Simulation summary

Compound, Case, Method, Remark, Forward barrier height [eV], "Reaction energy, ΔE [eV]"
oxygen vacancy near the a-SiO2/a-InGaZnO4 interface, "6.4 Å into the amorphous InGaZnO4 from interface 1, total charge 0, reaction: the O vacancy + H2 → 2 H on its cations", RPBE, one path at one site in one model; may include a change elsewhere in the stack; the reactants have a lower arrangement; not checked against measurements, 0.22, -0.73